{"formula": "IrPdPtAgO6", "sg": "R3", "xc": "SevenNet-0 (machine-learned potential)", "modulus of rigidity (Hill average) [GPa]": 25.67, "modulus of elasticity (Hill average) [GPa]": 72.49, "elastic stiffness c11 [GPa]": 181.6, "elastic stiffness c12 [GPa]": 148.6, "elastic stiffness c13 [GPa]": 109.2, "elastic stiffness c33 [GPa]": 157.2}
{"formula": "Br3Gd5O10Se2", "sg": "C2/m, monoclinic", "xc": "r2SCAN", "maximum spin magnetic moment on a single atom [μ_B]": 6.928}
{"formula": "Pd9PtZn2", "sg": "P4/mmm, tetragonal", "case": "Pd-site Ag (AgPd) (site 1 of 4), site fraction 1/36", "xc": "HISS", "DOS within ~0.4 eV of EF [states/eV per atom]": 0.645}
{"formula": "CuGa2Pd3", "sg": "P4/mmm, tetragonal", "xc": "PBEsol", "E_f [eV/atom]": -0.50}
{"formula": "F6Li2Sn", "sg": "P4_2/mnm, tetragonal", "xc": "HSE06", "calculated largest spacing between adjacent energy levels near the Fermi level [eV]": 7.588, "calculated highest occupied to lowest unoccupied eigenvalue gap [eV]": 7.588}
{"formula": "(100) BaIr2Sn2 surface", "sg": "P4/nmm, tetragonal", "case": "t_film = 4.5 Å", "xc": "r2SCAN", "workfunction [eV]": 3.32}
{"formula": "(110) Al3Ir2Mn surface", "sg": "P4/mmm, tetragonal", "case": "t_film = 8.3 Å", "xc": "r2SCAN+rVV10", "E_surf [J/m2]": 2.27}
{"formula": "ClPd3Pt3S11", "sg": "Cm, monoclinic", "case": "small pair separation", "xc": "HSE06+D3(BJ)", "remark": "doubtful: it includes the strain energy of another functional's geometry", "pair interaction energy (negative = attractive) [eV]": 0.250}
{"formula": "4H-SZn", "sg": "P6_3mc, hexagonal", "case": "Zn-site Ca (CaZn) (site 2 of 2), site fraction 1/16", "measured": "undoped SZn (4H, P63mc): band gap = 3.85 eV", "xc": "HSE06", "calculated largest spacing between adjacent energy levels near the Fermi level [eV]": 3.327, "calculated highest occupied to lowest unoccupied eigenvalue gap [eV]": 3.327}
{"formula": "Au4RuSc5", "sg": "P4/mmm, tetragonal", "xc": "HSE12", "DOS within ~0.4 eV of EF [states/eV per atom]": 0.429}
{"formula": "AsCu3Se4", "sg": "Pmn2_1, orthorhombic", "case": "neutral vacancy on the Cu sublattice (VCu) (site 1 of 2), 32-atom supercell, referenced to the pure elements", "xc": "r2SCAN", "E_form [eV]": 0.38}
{"formula": "Ag2MnCr2S6", "sg": "C2/m", "case": "(010) surface, 10.2 Å film", "xc": "LDA", "ionisation energy [eV]": 5.08}
{"formula": "Co7Ge4", "sg": "P-6m2", "xc": "PBEsol+DMFT", "long-time d-shell moment in the paramagnet (maximum over sites) [μ_B]": 0.541, "maximum equal-time d-shell moment [μ_B]": 1.506}
{"formula": "A15 InNb3", "case": "In-site Au (AuIn), Au doping level: 6.25%", "xc": "r2SCAN+SOC", "DOS within ~0.4 eV of EF [states/eV per atom]": 1.193}
{"formula": "InCu3Ga4O8", "sg": "Pmm2", "case": "neutral O vacancy (site 2 of 4), 32-atom cell", "xc": "PBEsol", "maximum spin magnetic moment on a single atom [μ_B]": 0.005}
{"formula": "(10-10) Br2ClCs3 surface", "sg": "P-3m1, trigonal", "case": "t_film = 4.3 Å", "xc": "vdW-DF3-opt2", "electron affinity (EA) [eV]": 2.05}